First-principles data

Formula & System & Method & Remark & ΔH relative to P21/c [meV/atom] \\
\hline
anatase (titanium dioxide) & pressurized to 10 GPa & SCAN & doubtful: it includes the strain energy of another functional's geometry & 67.58 \\